DFT results

Ru(0001) slab with an ordered (2×2) overlayer of O adatoms in threefold hcp positions (¼ monolayer), Cl atom (bonded to Ge; one of 3 alike) of intact adsorbed GeCl4, adsorbed at a surface density of 0.99 × 10¹⁴ per cm² by r2SCAN+rVV10 (remark: at best metastable, as a reacted form is lower) => internuclear distance of the chlorine-germanium bond 2.12 Å, height along the surface normal, measured from the adsorbate-free slab's topmost heavy atom 2.5 Å
α-cristobalite SiO2 (101) with silanol number αOH = 4.9 nm⁻² (single silanols), Cl atom (in C6H18Cl2GeSbSi2; bonded to Ge; accepting an H bond from O; one of 2 alike) of the adsorbed product of the step O-GeCl3* + Sb(SiMe3)3 → O-GeCl2(Sb(SiMe3)2)* + SiMe3Cl (earlier: GeCl4 binds at O-H and loses Cl as HCl), adsorbed at a surface density of 0.61 × 10¹⁴ per cm² by r2SCAN+rVV10 (remark: the product may have lower forms) => internuclear distance of the chlorine-germanium bond 2.18 Å, acceptor···H separation in the H bond accepted from O–H 2.56 Å, height along the surface normal, measured from the adsorbate-free slab's topmost heavy atom 2.3 Å